| compound | space group | case | theory | full width at half maximum of the emission band at 300 K for electron capture at charge 0 [eV] |
|---|---|---|---|---|
| NbGaO4 | C2/m, monoclinic | Ti on the Nb site (Ti_Nb) | r2SCAN with HSE06 band edges | 0.73 |